Simulation summary

gas-phase reaction AsCl2(OMe) → AsCl2 + OMe by a collision-limit estimate on r2SCAN-D4//PBE0-D3(BJ) (remark: not checked against measurements) → upper limit of log10 k∞ (k∞ in s⁻¹) at 200 °C -13.0, upper limit of log10 k∞ (k∞ in s⁻¹) at 300 °C -7.5, upper limit of log10 k∞ (k∞ in s⁻¹) at 400 °C -3.6
amorphous Al₂O₃ bearing 7.2 OH groups per square nanometer, Cl atom (in C2H6ClSi; bonded to Si) of reacted SiMe2Cl2 (split into C2H6ClSi (on O) and Cl (with no bond to the surface)), coverage = 0.90/nm2 by HSE06 ΔSCF on r2SCAN+rVV10 geometries (remark: its lab check passed, but had no case like this; one small patch, and a learned potential made the glass; the surface is metastable, as it has a lower form; other products may be lower) → Cl 2p3/2 core-electron binding energy (CEBE) from the adsorbate-free substrate's vacuum level on a scale anchored to one measured line 204.93 eV